Calculations on gaseous LaCp2Br with PBE0-D3(BJ) yield a shortest centre–ligand La–C bond length of 2.778 Å, a longest La-C bond length, centre to ligand of 2.790 Å, a d_La-Br (central atom-ligand bond) of 2.802 Å, an IAO partial charge of the central La atom of 1.14 e and a q(La) of the central atom from Bader analysis of 1.92 e.
Calculations on gaseous LaCp2(NMe2) with PBE0-D3(BJ) yield a shortest centre–ligand La–C bond length of 2.778 Å, a longest La-C bond length, centre to ligand of 2.861 Å, a d_La-N (central atom-ligand bond) of 2.261 Å, an IAO partial charge of the central La atom of 1.13 e and a q(La) of the central atom from Bader analysis of 1.91 e.
Calculations on gaseous LaCp3(AsH3) with PBE0-D3(BJ) yield a shortest centre–ligand La–C bond length of 2.811 Å, a longest La-C bond length, centre to ligand of 2.852 Å, a d_La-As (central atom-ligand bond) of 3.178 Å, an IAO partial charge of the central La atom of 0.99 e and a q(La) of the central atom from Bader analysis of 1.84 e.
Calculations on gaseous LaCp2(NiPr2) with PBE0-D3(BJ) yield a shortest centre–ligand La–C bond length of 2.820 Å, a longest La-C bond length, centre to ligand of 2.843 Å, a d_La-N (central atom-ligand bond) of 2.293 Å, an IAO partial charge of the central La atom of 1.12 e and a q(La) of the central atom from Bader analysis of 1.94 e.
Calculations on gaseous La(iPrCp)2⁺ (singlet, rearranged, cation of: bis(isopropylcyclopentadienyl)lanthanum) with ωB97X-D3(BJ) yield a La-C distance (min.) of 2.673 Å.
Calculations on gaseous La(EtCp)3 with PBE0-D3(BJ) yield a shortest centre–ligand La–C bond length of 2.800 Å, a longest La-C bond length, centre to ligand of 2.836 Å, an IAO partial charge of the central La atom of 1.10 e and a q(La) of the central atom from Bader analysis of 1.86 e.